RPBE//rev-vdW-DF2 predicts that CH3CH2OH* → CH2CH2OH* + H* on Ru(0001) with 1.3 1,5-cyclooctadiene molecules per nm² preadsorbed (1.59 nm² cell, cod: 1,5-cyclooctadiene) has a reverse activation barrier from the separately adsorbed products of 0.72 eV.
RPBE//rev-vdW-DF2 gives the elementary step N2H4* → NH2NH* + H* on N(CH3)2-covered Mo(110) with 4.5 preadsorbed N(CH3)2 per nm² (simulation cell of 1.12 nm² in the surface plane) (remark: the layer rearranges into a higher form than its reference, and a lower one may exist) a reverse activation barrier from the separately adsorbed products of 2.11 eV and an energy of the transition state less that on the clean surface, both relative to the gas of 1.32 eV.
RPBE//rev-vdW-DF2 predicts that hydrogen transfer to the surface (CH3C(CH3)CH3* → CH3C(CH2)CH3* + H*) on tetragonal WSi2(112) with Si termination and an initial Si adatom density of 14.5 nm⁻² (simulation cell of 1.24 nm² in the surface plane) (remark: the surface itself rearranges; an adsorbed state may be short-lived; the layer rearranges into a lower form than its reference; the search may have missed a lower arrangement of the layer) has a reverse activation barrier from the separately adsorbed products of 2.10 eV.
optB88-vdW//rev-vdW-DF2 predicts that the reaction SiH3Cl* → SiH2Cl* + H* on Si-terminated CoSi2(111) precovered with 2.7 Me-amd per nm² (1.49 nm² cell, Me-amd: N,N'-dimethylacetamidinate) (remark: the same calculation in rev-vdW-DF2 missed its lab check on clean surfaces' barriers; the layer rearranges into a lower form than its reference; the layer has a lower arrangement that the search missed; DFT didn't follow the whole path) has a reverse activation barrier from the separately adsorbed products of 1.43 eV.